amorphous InGaZnO4 with 6.9 OH per nm², surface Zn atom (bonded to 4 O; 1.1 Å below the adsorbate-free surface's top heavy atom) beside intact adsorbed MoF6, coverage 0.86 per nm² | HSE06 ΔSCF on r²SCAN+rVV10 geometries (remark: its lab check passed, but had no case like this; one small patch, and a learned potential made the glass; the surface is metastable, as it has a lower form; its calibration, in a metal, may not carry over; at best metastable, as a reacted form is lower; a bond of the surface opens) | Zn 2p3/2 binding energy (referenced to the vacuum level of the adsorbate-free surface, calibrated to one measured line) 1027.12 eV
hydroxyl-covered wurtzite-type ZnO(0001) bearing 5.6 bridge-bonded OH groups per square nanometer, surface Zn atom (bonded to 3 O, and to N of the adsorbate; 1.1 Å below the adsorbate-free surface's top heavy atom) beside the adsorbed product of the step O-H* + Zr(NMe2)4 → O-Zr(NMe2)3* + HNMe2, θ = 0.92 nm⁻² | r²SCAN ΔSCF on r²SCAN+rVV10 geometries (remark: its lab check passed, but had no case like this; the slab has an unscreened polarization field; the slab's own field lowers the top's lines by roughly 0.2 eV against the substrate's; its calibration, in a metal, may not carry over; the product may have lower forms) | Zn 2p3/2 binding energy (referenced to the vacuum level of the adsorbate-free surface, calibrated to one measured line) 1024.23 eV